Computed values

## tetragonal Hg1 Li2 Si1 Te4 [I-42m]
r2SCAN+rVV10 results
formation enthalpy: -0.51 eV per atom

## orthorhombic Co1 Sc1 Si1 [Pnma]
r2SCAN results
formation enthalpy: -0.78 eV per atom

## monoclinic H2 Mg1 O4 Ti1 [Pm]
r2SCAN results
formation enthalpy: -2.41 eV per atom

## orthorhombic Ni1 Si1 W1 [Cmcm]
r2SCAN results
formation enthalpy: -0.42 eV per atom

## cubic Be1 Co1 Ni1 Si1 [F-43m]
r2SCAN results
formation enthalpy: -0.50 eV per atom

## rhombohedral Cd5 Cl2 Te4 [R3m]
r2SCAN+rVV10 results
formation enthalpy: -0.71 eV per atom

## orthorhombic Cs1 Ga2 Ge3 Sn1 Te2 [Amm2]
r2SCAN results
formation enthalpy: -0.34 eV per atom

## tetragonal Fe1 Li3 Ni4 O8 [I4/mmm]
r2SCAN+U results
formation enthalpy: -1.50 eV per atom

## rhombohedral F3 Rb1 Sn1 [R3c]
r2SCAN results
formation enthalpy: -2.66 eV per atom

## tetragonal Cs1 Li1 Mo1 O4 [I-4]
r2SCAN+rVV10 results
formation enthalpy: -2.34 eV per atom

## cubic La3 Th1 [Pm-3m]
r2SCAN+rVV10 results
formation enthalpy: 0.05 eV per atom

## orthorhombic Ac1 Ag1 Ba1 O3 [Imm2]
r2SCAN results
formation enthalpy: -2.39 eV per atom